formula  symmetry  case  method  remark  specific surface energy [J m⁻²]  experiment
GaSb  I-4m2  (100) surface, 16.6 Å film  PET-MAD-S 1.6 (machine-learned potential)  -  0.42  -
AuAg (11-20)  R-3m  5.8 Å thick film  EAM (force field)  -  1.12  -
YIr2Si2  I4/mmm  (100) surface, 8.0 Å film  DFT-r2SCAN  -  2.25  -
InGa3As4  Cm  (010) surface, 6.1 Å film  SevenNet-l3i5+D3(BJ) (machine-learned potential)  -  0.71  -
ordered Cd0.5Zn0.5S (11-20)  P3m1  7.9 Å thick film  revPBE  doubtful: it includes the strain energy of another functional's geometry  0.25  -
CoAg (11-20)  R-3m  5.4 Å thick film  PET-OMat-S (machine-learned potential)  -  1.09  -
K2PtSi2 (11-20)  P-3m1  5.7 Å thick film  SCAN  doubtful: it includes the strain energy of another functional's geometry  0.21  -
B1 CaSe (001)  -  17.9 Å thick film  BLYP  doubtful: it includes the strain energy of another functional's geometry  0.26  -
IrCoGeSi  P21  (100) surface, 9.3 Å film  DFT-PBE  -  1.53  -
hcp Cd (0001)  P63/mmc  15.9 Å thick film  DFT (LDA)  -  0.60  Cd (phase not stated): mean surface energy = 0.67 J/m² (573 K)
YSc2InN4 (100)  I4/mmm  9.3 Å thick film  DFT (LDA)  doubtful: it includes the strain energy of another functional's geometry  1.21  -
Nb2WCN2 (010)  Amm2  8.8 Å thick film  DFT-r2SCAN  -  3.08  -